Simulation summary

compound; symmetry; method; theoretical Eg (direct) [eV]; theoretical band-gap energy (incl. SOC) [eV]
CdGe2Br6; C2/m; HSE; 3.30; 3.20